DFT results

gaseous TaH2Cl2⁺, cation of: dichlorodihydridotantalum by ωB97M-V//ωB97X-D3(BJ) => ground-state spin multiplicity 1
melt-quenched amorphous InGaZnO4 (quench rate 3 K/ps), In atom (neighbours O at 2.05, 2.07, 2.10 and 2.20 Å; nearest metal Ga at 2.98 Å; 2.12 Å from the defect) at an O vacancy (charge +1; the missing O was bonded to 2 In, 1 Ga and 1 Zn; nearest metals Ga at 1.6 Å, Zn at 2.0 Å, In at 2.1 Å, In at 2.5 Å and Zn at 3.3 Å) by LAK on r²SCAN geometries (remark: a learned potential made the glass; this form is never the stable one in HSE06) => net s spin on the atom (in its PAW sphere) 0.011 electrons, net p spin on the atom (in its PAW sphere) 0.028 electrons, net d spin on the atom (in its PAW sphere) 0.012 electrons
breakdown of CH3NCH2CHN(CH2)CH3 already adsorbed on Ni/Si-terminated NiSi(111) into CH3NCH2CH* and CH3NCH2* by optB88-vdW//rev-vdW-DF2 (remark: not checked against measurements) => reaction energy (each species adsorbed separately) -1.43 eV
SiC [P63mc], basal 90° Shockley partial, 4H polytype, Burgers vector 1/3⟨1-100⟩, line along ⟨11-20⟩, glide plane (0001), core structure: glide set, with the double-period reconstruction, dipole array with cores 19 Å apart by HSE06 on r²SCAN geometries (remark: this method missed its lab check) => highest filled level above the bulk valence band (over both cores, with a bulk gap of 3.14 eV) 0.49 eV, lowest empty level above the bulk valence band (over both cores, with a bulk gap of 3.14 eV) 2.91 eV
gaseous MoF2⁺, quartet, cation of: molybdenum difluoride by PBE0-D3(BJ)//ωB97X-D3(BJ) => electronic energy of the doublet relative to the quartet 0.42 eV
reaction of ZrCl4 with HI to form ZrCl3I and HCl in the gas phase by ωB97M-V//ωB97X-D3(BJ) (remark: this method missed its lab check on activation energies) => activation enthalpy at 298 K (from separated reactants, singlet path) 39.5 kJ/mol
gaseous InMe(NH3)⁺, doublet, cation of: ammine(methyl)indium by ωB97X-D3(BJ) => In-C distance 2.202 Å, In-N distance 2.400 Å, C-In-N angle 103 degrees
SiCl2F* → SiCl2* + F* on the Si-terminated Mo5Si3(110) surface by rev-vdW-DF2 (remark: not checked against measurements) => reaction energy (each species adsorbed separately) 0.01 eV
N-substituted 2H-WSe2 (P63/mmc, 2.08% of Se replaced, N_N = 6.7×10²⁰ cm⁻³), layered bulk, neutral dopants in a periodic supercell, undoped r2SCAN+rVV10 lattice parameters, without SOC by r²SCAN on r²SCAN+rVV10 geometries (remark: not checked against measurements; its carriers are neither clearly free nor bound; the valence band edge is ill-defined) => shift on doping of the lowest level into which the valence band edge splits (minority spin) -0.491 eV, spectral weight of the lowest level into which the valence band edge splits (minority spin) 24 %, shift on doping of the second-lowest level into which the valence band edge splits (minority spin) 0.229 eV, spectral weight of the second-lowest level into which the valence band edge splits (minority spin) 71 %
clean Si(001)-(2×1) with one subsurface Sb atom just below the reaction site, reaction SiH2Cl2(g) → SiHCl2* + H* (dissociative adsorption) at the two atoms of one dimer (bare Si and bare Si), cell cross-section 2.36 nm² parallel to the surface by transition-state theory on rev-vdW-DF2//r²SCAN+rVV10 (remark: r2SCAN+rVV10 missed its lab check on barriers) => log10 of the rate of crossing the barrier in s⁻¹ (from the gas at 1 Torr, per free site, 400 °C) 0.7, log10 of the rate of crossing the barrier in s⁻¹ (from the gas at 1 Torr, per free site, 600 °C) 0.9, log10 of the rate of crossing the barrier in s⁻¹ (from the gas at 1 Torr, per free site, 800 °C) 1.0, log10 of the rate of crossing the barrier in s⁻¹ (from the gas at 1 Torr, per free site, 1000 °C) 1.1, log10 of the rate constant of crossing the barrier in s⁻¹ (from the adsorbed state, 400 °C) 10.0, log10 of the rate constant of crossing the barrier in s⁻¹ (from the adsorbed state, 600 °C) 10.5
reaction 2 RuAl(s) + Ru(tmm)(CO)3(g) → Al2O3(s) + 3 Ru(s) + 11/2 C(s) + 3/2 CH4(g), tmm: trimethylenemethane by r²SCAN+rVV10//rev-vdW-DF2 (remark: this method missed its lab check, putting depositions too far uphill) => electronic reaction energy -11.76 eV, reaction free energy with each gas at 1 bar (200 °C) -11.20 eV, reaction free energy with each gas at 1 bar (300 °C) -11.08 eV, reaction free energy with each gas at 1 bar (400 °C) -10.95 eV
amorphous HfO2 on amorphous InGaZn4O7, O atom (bonded to 3 Hf at 1.95 to 2.24 Å; 5.6 Å into the amorphous HfO2 from the interface) in a stack by hybrid DFT (HSE06) (remark: one small model of the interface) => intrinsic-atomic-orbital (IAO) charge of O (ground state) -0.72 e
amorphous In-Ga-Zn-O (In:Ga:Zn = 1:1:4), Zn atom (bonded to 4 O at 1.94 to 2.00 Å), pristine structure from quench run 1 by LAK on r²SCAN geometries (remark: such values missed their lab check; a learned potential made the glass) => quadrupole coupling C_Q of ⁶⁷Zn 10.8 MHz
an O vacancy with 2 Al in place of 2 Hf beside it near the interface of monoclinic HfO2(001) on amorphous SiO2, 0.7 Å into the monoclinic HfO2 from interface 1 by DFT (r2SCAN) (remark: one site in one model; shallow levels aren't counted) => stable charge with the Fermi level at the VBM of monoclinic HfO2 2 e, stable charge with the Fermi level at the CBM of monoclinic HfO2 -2 e
*MoF6 + *Si → *MoF5 + *SiF on Mo(110) by harmonic transition-state theory on rev-vdW-DF2 (remark: this method missed its lab check on barriers; an adsorbed state has a lower form, perhaps behind a barrier; only an estimate, as no saddle converged; further bonds break past the saddle) => log10 of the forward rate constant in s⁻¹ (200 °C, per site at unit coverages) 6.6, log10 of the forward rate constant in s⁻¹ (300 °C, per site at unit coverages) 7.8, log10 of the forward rate constant in s⁻¹ (400 °C, per site at unit coverages) 8.6
hydrogen-covered (111) surface of silicon, reaction Si2H6(g) + H* → Si2H5* + H2(g) (exchange with a surface group; the molecule's Si atom gives one of its own H atoms to the leaving group, and takes the surface's) at a surface Si atom, calculated in a cell of 1.15 square nanometers by HSE06-D3(BJ)//r²SCAN+rVV10 (remark: not checked against measurements) => activation barrier (from the adsorbed state) 2.16 eV, transition-state energy (relative to the separated reactants) 1.84 eV, reverse barrier (from the adsorbed products) 2.37 eV, overall barrier (largest rise from any state to a later one, desorption included) 2.16 eV